DFT results

Q: What does transition-state theory on rev-vdW-DF2//r2SCAN+rVV10 give for the reaction HfCp(NMe2)3 → C11H22HfN3* + H* (by C-H scission; HfCp(NMe2)3 = (cyclopentadienyl)tris(dimethylamido)hafnium) at a full inhibitor layer of benzenethiol (bound by PhSH → C6H5S* + ½ H2; 5.4 per nm²) on bare Cu(111) (1.48 nm² cell, gas at 10 Pa) (remark: not checked against measurements; a surface atom is drawn up, over an unknown barrier; from a constrained structure, not a true saddle; its electronic state is in doubt; the final products' energy is unknown; with estimated vibrations)?
A: The log10 of the net rate per site in s⁻¹, ignoring competing reactions (150 °C) is -36.9, the log10 of the net rate per site in s⁻¹, ignoring competing reactions (250 °C) is -30.4 and the log10 of the net rate per site in s⁻¹, ignoring competing reactions (350 °C) is -25.9.

Q: What does transition-state theory on optB88-vdW//r2SCAN+rVV10 give for the reaction Ru(EtCp)* + H2 → RuH(EtCp)* + H* (with that H on an atom that held the fragment) on a-HfO₂ (6.7 OH/nm²) after the reaction O-H* + Ru(EtCp)2 → O-Ru(EtCp)* + EtCpH (1.19 nm² surface unit cell, gas-phase pressure of 10 Pa) (remark: not checked against measurements; one patch of a glass that a learned potential made; the adsorbed molecule has a nearly broken bond; the product can fall back, so it assumes a further step that takes 1 s; the reference surface relaxed to a lower form; with estimated vibrations)?
A: The log10 of the net rate per site in s⁻¹, ignoring competing reactions (150 °C) is -19.4, the log10 of the net rate per site in s⁻¹, ignoring competing reactions (250 °C) is -17.7, the log10 of the net rate per site in s⁻¹, ignoring competing reactions (350 °C) is -16.6 and the log10 of the net rate per site in s⁻¹, ignoring competing reactions (450 °C) is -15.7.